Computed values

Sc incorporated on the Mg sublattice neighboring H in an interstitial position in magnesia (MgO) in Fm-3m (charge state 0, C_3v symmetry) was studied in HSE06 at r2SCAN's lattice, where its H–Sc bond length at the defect equals 1.723 Å.